{"compound": "Sc-substituted wurtzite AlN (25% cation-site substitution)", "system": "(0001) thin film, in-plane biaxial strain +1%, one Al₃₆Sc₁₂N₄₈ quasirandom supercell, homogeneous ferroelectric switching along the path through the planar h-BN-like configuration", "method": "r2SCAN meta-GGA", "remark": "the same calculation in r2SCAN+rVV10 missed its lab check; real films switch at far lower fields", "Ec (intrinsic, max. path slope, forward) [MV/cm]": 23.4, "theoretical intrinsic coercivity from the steepest slope of the polarization-reversal path, backward [MV/cm]": 22.8}
{"compound": "Pca2₁ HfO₂ with 3.12% Mg on cation sites, compensated by vacancies on 1.56% of O sites", "system": "zero stress, single Hf₃₁MgO₆₃ SQS cell, homogeneous polarization switching with polar and spacer layers interchanged", "method": "DFT (PBEsol)", "remark": "the same calculation in r2SCAN+rVV10 missed its lab check; another path to the same state is lower; real films switch at far lower fields", "Ec (intrinsic, max. path slope, forward) [MV/cm]": 17.4, "theoretical intrinsic coercivity from the steepest slope of the polarization-reversal path, backward [MV/cm]": 15.0}
{"compound": "Nd-substituted wurtzite GaN (8.33% cation-site substitution)", "system": "zero stress, single Ga₄₄Nd₄N₄₈ SQS, homogeneous polarization switching via the nonpolar h-BN-like phase", "method": "r2SCAN+rVV10", "remark": "this method missed its lab check; real films switch at far lower fields", "Ec (intrinsic, max. path slope, forward) [MV/cm]": 36.6, "theoretical intrinsic coercivity from the steepest slope of the polarization-reversal path, backward [MV/cm]": 36.3}
{"compound": "Pca2₁ Hf₀.₅Zr₀.₅O₂ with 6.25% Cd on cation sites, compensated by vacancies on 3.12% of O sites", "system": "zero stress, single Hf₁₅Zr₁₅Cd₂O₆₂ SQS cell, homogeneous polarization switching with polar and spacer layers interchanged", "method": "r2SCAN meta-GGA", "remark": "the same calculation in r2SCAN+rVV10 missed its lab check; real films switch at far lower fields", "Ec (intrinsic, max. path slope, forward) [MV/cm]": 10.4, "theoretical intrinsic coercivity from the steepest slope of the polarization-reversal path, backward [MV/cm]": 5.6}
{"compound": "polar orthorhombic ZrO₂ (space group Pca2₁)", "system": "(001) film, +2% biaxial strain, homogeneous switching via Pbcm with O crossing the cation planes", "method": "DFT (PBEsol)", "remark": "the same calculation in r2SCAN+rVV10 missed its lab check; real films switch at far lower fields", "Ec (intrinsic, max. path slope, forward) [MV/cm]": 13.9, "theoretical intrinsic coercivity from the steepest slope of the polarization-reversal path, backward [MV/cm]": 13.9}
{"compound": "In-substituted wurtzite AlN (4.17% cation-site substitution)", "system": "zero stress, single Al₄₆In₂N₄₈ SQS, homogeneous polarization switching via the nonpolar h-BN-like phase", "method": "DFT-LDA", "remark": "the same calculation in r2SCAN+rVV10 missed its lab check; real films switch at far lower fields", "Ec (intrinsic, max. path slope, forward) [MV/cm]": 29.8, "theoretical intrinsic coercivity from the steepest slope of the polarization-reversal path, backward [MV/cm]": 29.8}
{"compound": "wurtzite GaN with Mg on 4.17% of the cation sites and O on 4.17% of the anion sites", "system": "stress-free, one quasi-random Ga46Mg2N46O2 cell, uniform polarization reversal through the layered hexagonal structure", "method": "DFT-LDA", "remark": "the same calculation in r2SCAN+rVV10 missed its lab check; real films switch at far lower fields", "Ec (intrinsic, max. path slope, forward) [MV/cm]": 39.7, "theoretical intrinsic coercivity from the steepest slope of the polarization-reversal path, backward [MV/cm]": 39.7}
{"compound": "polar orthorhombic (Pca21) HfO₂ with La on 6.25% of the cation sites and Nb on 6.25% of the cation sites", "system": "zero stress, single Hf₂₈La₂Nb₂O₆₄ SQS cell, homogeneous polarization switching with polar and spacer layers interchanged", "method": "DFT (PBEsol)", "remark": "the same calculation in r2SCAN+rVV10 missed its lab check; another path to the same state is lower; real films switch at far lower fields", "Ec (intrinsic, max. path slope, forward) [MV/cm]": 11.6, "theoretical intrinsic coercivity from the steepest slope of the polarization-reversal path, backward [MV/cm]": 13.1}
{"compound": "polar orthorhombic (Pca21) Hf₀.₅Zr₀.₅O₂ with Ta on 6.25% of the cation sites and N on 3.12% of the anion sites", "system": "zero stress, single Hf₁₅Zr₁₅Ta₂O₆₂N₂ SQS, homogeneous polarization switching via Pbcm, O ions crossing the cation planes", "method": "r2SCAN meta-GGA", "remark": "the same calculation in r2SCAN+rVV10 missed its lab check; real films switch at far lower fields", "Ec (intrinsic, max. path slope, forward) [MV/cm]": 16.8, "theoretical intrinsic coercivity from the steepest slope of the polarization-reversal path, backward [MV/cm]": 16.8}
{"compound": "silicon-doped HfO₂ in the polar Pca2_1 phase, Si on 6.25% of cation sites", "system": "(001) film with εxx = εyy = -2% in the film plane, one Hf₃₀Si₂O₆₄ SQS supercell, homogeneous reversal, former spacer layers carrying the polarization afterwards and former polar layers acting as spacers", "method": "r2SCAN+rVV10", "remark": "this method missed its lab check; real films switch at far lower fields", "Ec (intrinsic, max. path slope, forward) [MV/cm]": 14.6, "theoretical intrinsic coercivity from the steepest slope of the polarization-reversal path, backward [MV/cm]": 14.6}
{"compound": "polar orthorhombic Hf₀.₅Zr₀.₅O₂ (space group Pca2₁)", "system": "(111) film with εxx = εyy = +1% in the film plane, one Hf₁₆Zr₁₆O₆₄ SQS supercell, homogeneous reversal, former spacer layers carrying the polarization afterwards and former polar layers acting as spacers", "method": "r2SCAN+rVV10", "remark": "this method missed its lab check; another path to the same state is lower; real films switch at far lower fields", "Ec (intrinsic, max. path slope, forward) [MV/cm]": 15.5, "theoretical intrinsic coercivity from the steepest slope of the polarization-reversal path, backward [MV/cm]": 15.4}
{"compound": "polar orthorhombic (Pca21) ZrO2 with uncompensated vacancies on 1.56% of the O sites", "system": "stress-free, Zr32O63 cell, uniform polarization reversal with oxygen crossing the cation planes, through Pbcm", "method": "DFT-LDA", "remark": "the same calculation in r2SCAN+rVV10 missed its lab check; real films switch at far lower fields", "Ec (intrinsic, max. path slope, forward) [MV/cm]": 13.4, "theoretical intrinsic coercivity from the steepest slope of the polarization-reversal path, backward [MV/cm]": 13.5}
{"compound": "polar orthorhombic (Pca21) Hf0.5Zr0.5O2 with Ce on 6.25% of the cation sites", "system": "(111) film at -1% biaxial strain, one quasi-random Hf15Zr15Ce2O64 cell, uniform polarization reversal with oxygen crossing the cation planes, through Pbcm", "method": "DFT-LDA", "remark": "the same calculation in r2SCAN+rVV10 missed its lab check; real films switch at far lower fields", "Ec (intrinsic, max. path slope, forward) [MV/cm]": 18.1, "theoretical intrinsic coercivity from the steepest slope of the polarization-reversal path, backward [MV/cm]": 17.4}
{"compound": "polar orthorhombic (Pca21) HfO₂ with Sc on 3.12% of the cation sites and F on 1.56% of the anion sites", "system": "zero stress, single Hf₃₁ScO₆₃F SQS cell, homogeneous polarization switching with polar and spacer layers interchanged", "method": "DFT-LDA", "remark": "the same calculation in r2SCAN+rVV10 missed its lab check; another path to the same state is lower; real films switch at far lower fields", "Ec (intrinsic, max. path slope, forward) [MV/cm]": 23.0, "theoretical intrinsic coercivity from the steepest slope of the polarization-reversal path, backward [MV/cm]": 20.7}
{"compound": "polar orthorhombic (Pca21) HfO2 with Mg on 3.12% of the cation sites and compensating vacancies on 1.56% of the O sites", "system": "(111) film at +2% biaxial strain, one quasi-random Hf31MgO63 cell, uniform polarization reversal with oxygen crossing the cation planes, through Pbcm", "method": "DFT (PBEsol)", "remark": "the same calculation in r2SCAN+rVV10 missed its lab check; real films switch at far lower fields", "Ec (intrinsic, max. path slope, forward) [MV/cm]": 19.2, "theoretical intrinsic coercivity from the steepest slope of the polarization-reversal path, backward [MV/cm]": 18.1}
{"compound": "Pca2₁ ZrO₂ with 6.25% Y on cation sites, compensated by vacancies on 1.56% of O sites", "system": "0 GPa, one Zr₃₀Y₂O₆₃ quasirandom supercell, spatially uniform +P to −P switching, tetragonal pathway", "method": "DFT (PBEsol)", "remark": "the same calculation in r2SCAN+rVV10 missed its lab check; real films switch at far lower fields", "Ec (intrinsic, max. path slope, forward) [MV/cm]": 7.5, "theoretical intrinsic coercivity from the steepest slope of the polarization-reversal path, backward [MV/cm]": 5.8}
{"compound": "polar orthorhombic (Pca21) ZrO2 with Sr on 6.25% of the cation sites and compensating vacancies on 3.12% of the O sites, with the dopants filling adjacent cation planes in turn, normal to the polar phase's c axis", "system": "stress-free, Zr30Sr2O62 cell, uniform polarization reversal with the polar and spacer layers swapping roles", "method": "DFT (PBEsol)", "remark": "the same calculation in r2SCAN+rVV10 missed its lab check; real films switch at far lower fields", "Ec (intrinsic, max. path slope, forward) [MV/cm]": 5.9, "theoretical intrinsic coercivity from the steepest slope of the polarization-reversal path, backward [MV/cm]": 5.4}
{"compound": "hafnium-doped wurtzite AlN (12.5% of the cation sites) with 4.17% compensating cation vacancies", "system": "zero stress, single Al₄₀Hf₆N₄₈ SQS, homogeneous polarization switching via the nonpolar h-BN-like phase", "method": "DFT (PBEsol)", "remark": "the same calculation in r2SCAN+rVV10 missed its lab check; real films switch at far lower fields", "Ec (intrinsic, max. path slope, forward) [MV/cm]": 15.9, "theoretical intrinsic coercivity from the steepest slope of the polarization-reversal path, backward [MV/cm]": 15.8}
{"compound": "polar orthorhombic (Pca21) Hf₀.₅Zr₀.₅O₂ with Y on 3.12% of the cation sites and Ta on 3.12% of the cation sites", "system": "0 GPa, one Hf₁₅Zr₁₅YTaO₆₄ quasirandom supercell, spatially uniform +P to −P switching, tetragonal pathway", "method": "DFT-LDA", "remark": "the same calculation in r2SCAN+rVV10 missed its lab check; real films switch at far lower fields", "Ec (intrinsic, max. path slope, forward) [MV/cm]": 13.9, "theoretical intrinsic coercivity from the steepest slope of the polarization-reversal path, backward [MV/cm]": 13.9}
{"compound": "Pca2₁ Hf₀.₅Zr₀.₅O₂ with 6.25% Sc on cation sites, compensated by vacancies on 1.56% of O sites", "system": "(001) epitaxial film, biaxial strain of +1%, alloy modelled by one Hf₁₅Zr₁₅Sc₂O₆₃ SQS, spatially uniform switching by oxygen transit through the metal planes, via Pbcm", "method": "r2SCAN+rVV10", "remark": "this method missed its lab check; real films switch at far lower fields", "Ec (intrinsic, max. path slope, forward) [MV/cm]": 16.8, "theoretical intrinsic coercivity from the steepest slope of the polarization-reversal path, backward [MV/cm]": 16.3}
{"compound": "polar orthorhombic (Pca21) ZrO₂ with Y on 3.12% of the cation sites and F on 1.56% of the anion sites", "system": "zero stress, single Zr₃₁YO₆₃F SQS cell, homogeneous polarization switching with polar and spacer layers interchanged", "method": "r2SCAN+rVV10", "remark": "this method missed its lab check; real films switch at far lower fields", "Ec (intrinsic, max. path slope, forward) [MV/cm]": 10.6, "theoretical intrinsic coercivity from the steepest slope of the polarization-reversal path, backward [MV/cm]": 9.3}
{"compound": "Pca2₁ Hf₀.₅Zr₀.₅O₂ with 6.25% Mn on cation sites, compensated by vacancies on 3.12% of O sites", "system": "zero stress, single Hf₁₅Zr₁₅Mn₂O₆₂ SQS cell, homogeneous polarization switching with polar and spacer layers interchanged", "method": "DFT (PBEsol)", "remark": "the same calculation in r2SCAN+rVV10 missed its lab check; real films switch at far lower fields", "Ec (intrinsic, max. path slope, forward) [MV/cm]": 10.2, "theoretical intrinsic coercivity from the steepest slope of the polarization-reversal path, backward [MV/cm]": 6.0}
{"compound": "polar orthorhombic HfO₂ (space group Pca2₁)", "system": "(011) orientation, 0% biaxial strain, uniform P reversal, polar ↔ spacer layer exchange", "method": "DFT (PBEsol)", "remark": "the same calculation in r2SCAN+rVV10 missed its lab check; real films switch at far lower fields", "Ec (intrinsic, max. path slope, forward) [MV/cm]": 18.6, "theoretical intrinsic coercivity from the steepest slope of the polarization-reversal path, backward [MV/cm]": 18.5}
{"compound": "Y-substituted wurtzite Al₀.₈₃Sc₀.₁₇N (12.5% cation-site substitution)", "system": "zero stress, single Al₃₄Sc₈Y₆N₄₈ SQS, homogeneous polarization switching via the nonpolar h-BN-like phase", "method": "DFT (PBEsol)", "remark": "the same calculation in r2SCAN+rVV10 missed its lab check; real films switch at far lower fields", "Ec (intrinsic, max. path slope, forward) [MV/cm]": 13.9, "theoretical intrinsic coercivity from the steepest slope of the polarization-reversal path, backward [MV/cm]": 15.5}